With r2SCAN, we obtain for Ca<sub>2</sub>Pd<sub>2</sub>In in C2/c a formation energy from the elements of -0.8 eV per atom.

With r2SCAN+rVV10, we obtain for Ba8Pt3P in R-3m a formation energy from the elements of -0.7 eV per atom.

Calculations on GaAl3Sb4 in P-43m with r2SCAN+rVV10 yield a formation energy from the elements of -0.2 eV per atom.

With r2SCAN, we obtain for lithium zinc phosphate in Pna2<sub>1</sub> a formation energy from the elements of -2.3 eV per atom.

Calculations on PdTeCl2 in P-1 with r2SCAN+rVV10 yield a formation energy from the elements of -0.7 eV per atom.

With PBEsol, we obtain for Pr<sub>5</sub>Os<sub>2</sub>Ag in I4/mcm a formation energy from the elements of -0.1 eV per atom.

With r2SCAN, we obtain for V3N2 in R-3c a formation energy from the elements of -1.2 eV per atom.

Calculations on Sr<sub>4</sub>Cu<sub>3</sub>Mn<sub>2</sub>O<sub>4</sub>Se<sub>4</sub> in Ibam with r2SCAN yield a formation energy from the elements of -1.8 eV per atom.

With r2SCAN+rVV10, we obtain for magnetoplumbite-type strontium hexagallate a formation energy from the elements of -2.2 eV per atom.

With r2SCAN, we obtain for TbMgIn in P-62m a formation energy from the elements of -0.5 eV per atom.

Calculations on Sc<sub>2</sub>TeS<sub>2</sub> in Fddd with r2SCAN yield a formation energy from the elements of -1.9 eV per atom.

Calculations on Ti2Si in I4/mmm with PBEsol yield a formation energy from the elements of -0.4 eV per atom.